Computed values

Crystal & Case & Method & Remark & log10 of the fractional coverage of physisorbed or chemisorbed intact molecules in equilibrium with the gas at 250 °C, not counting reactions \\
\hline
amorphous SiO$_2$ surface with an OH density of 4.1 nm⁻² & (cyclopentadienyl)tris(dimethylamido)hafnium adsorbed on a full inhibitor layer of butylphosphonic acid (bound by BuPO3H2 + OH* → PC4H10O3* + H2O; 3.4 per nm²), 1.45 nm² cell, gas at 10 Pa & transition-state theory on optB88-vdW//r2SCAN+rVV10 & not checked against measurements; one patch of a glass that a learned potential made; the slab has a lower form; with estimated vibrations & -6.3 \\